First-principles data

compound, system, method, remark, result
amorphous SiO2 surface at a coverage of 4.1 Si-CH3 groups per nm², "surface Si atom (bonded to 3 O, and to Cl of the adsorbate; 1.3 Å below the adsorbate-free surface's top heavy atom) beside reacted SiCl4 (split into Cl3Si (on O) and Cl (on Si)), coverage 0.69 per nm²", r2SCAN ΔSCF on r2SCAN+rVV10 geometries, "its lab check passed, but had no case like this; one small patch, and a learned potential made the glass; other products may be lower", "binding energy E_b of the silicon 2p3/2 level with respect to the vacuum level of the surface without adsorbates (calibrated to one measured line) 108.08 eV; ΔE_B(Si 2p3/2) relative to the substrate line -0.01 eV; Si 2p3/2 initial-state shift vs. the substrate line 0.02 eV; Si 2p3/2 XPS shift due to final-state effects, measured from the substrate's own peak -0.03 eV"
"bare (010) surface of NiSi (space group Pnma, b < a and b < c)", "Si atom (in C6H18N3Si; bonded to 3 N, and to Si of the surface) of reacted SiH(NMe2)3 (split into C6H18N3Si (on Si) and H (on Ni)), coverage 0.89 per nm²", RPBE ΔSCF on r2SCAN+rVV10 geometries, "its lab check passed, but had no case like this; the thin slab distorts; the surface is metastable, as it has a lower form; other products may be lower", Si 2p3/2 core-level binding energy relative to E_F (calibrated against one experimental peak) 101.42 eV; ΔE_B(Si 2p3/2) relative to the substrate line 1.74 eV
clean (100) surface of silicon with p(2×2) ordering of buckled dimers, "Si atom (in C2H6ClSi; bonded to 2 C and Cl, and to Si of the surface) of reacted SiMe2Cl2 (split into C2H6ClSi (on Si) and Cl (on Si)), coverage 0.85 per nm²", PBEsol ΔSCF on r2SCAN+rVV10 geometries, "its lab check passed, but had no case like this; other products may be lower", binding energy E_b of the silicon 2p3/2 level with respect to the vacuum level of the surface without adsorbates (calibrated to one measured line) 105.72 eV; ΔE_B(Si 2p3/2) relative to the substrate line 1.38 eV
clean CoSi2(111) with the surface stacking sequence Si/Co/Si, "surface Si atom (bonded to 3 Co, and to N of the adsorbate; 0.2 Å above the adsorbate-free surface's top heavy atom) beside intact adsorbed Ta(NMe2)5, coverage 0.91 per nm²", PBEsol ΔSCF on r2SCAN+rVV10 geometries, "its lab check passed, but had no case like this; at best metastable, as a reacted form is lower", Si 2p3/2 core-level binding energy relative to E_F (calibrated against one experimental peak) 99.51 eV; ΔE_B(Si 2p3/2) relative to the substrate line -0.06 eV
bare (0001) β-Si3N4, "surface Si atom (bonded to 3 N, and to O of the adsorbate; 1.7 Å below the adsorbate-free surface's top heavy atom; one of 2 alike) beside reacted O3 (split into O (on Si) and O2 (on N and Si)), coverage 0.67 per nm²", r2SCAN ΔSCF on r2SCAN+rVV10 geometries, "its lab check passed, but had no case like this; the surface is metastable, as it has a lower form; other products may be lower", "binding energy E_b of the silicon 2p3/2 level with respect to the vacuum level of the surface without adsorbates (calibrated to one measured line) 107.25 eV; ΔE_B(Si 2p3/2) relative to the substrate line 0.44 eV; Si 2p3/2 initial-state shift vs. the substrate line 0.27 eV; Si 2p3/2 XPS shift due to final-state effects, measured from the substrate's own peak 0.17 eV"
Mo(110) slab with a p(2×1) array of O adatoms in threefold-coordinated hollows (½ monolayer), "Si atom (in SiH2; bonded to 2 H, and to 2 O of the surface) of reacted SiH2I2 (split into SiH2 (on O) and 2 × I (on Mo)), coverage 0.89 per nm²", r2SCAN ΔSCF on r2SCAN+rVV10 geometries, "its lab check passed, but had no case like this; other products may be lower", Si 2p3/2 core-level binding energy relative to E_F (calibrated against one experimental peak) 101.89 eV
"HfO2(-111) (monoclinic, hydroxylated, 2.3 terminal OH nm⁻² + 2.3 bridging OH nm⁻²)", "Si atom (bonded to 3 O and C, and to O of the surface) of intact adsorbed SiPh(OMe)3, coverage 0.76 per nm²", HSE06 ΔSCF on r2SCAN+rVV10 geometries, "its lab check passed, but had no case like this", binding energy E_b of the silicon 2p3/2 level with respect to the vacuum level of the surface without adsorbates (calibrated to one measured line) 107.27 eV
bare Al(111) slab, "Si atom (in Cl3Si; bonded to 3 Cl, and to Al of the surface) of reacted SiCl4 (split into Cl3Si (on Al) and Cl (on Al)), coverage 0.91 per nm²", PBEsol ΔSCF on r2SCAN+rVV10 geometries, "its lab check passed, but had no case like this; other products may be lower", Si 2p3/2 core-level binding energy relative to E_F (calibrated against one experimental peak) 101.65 eV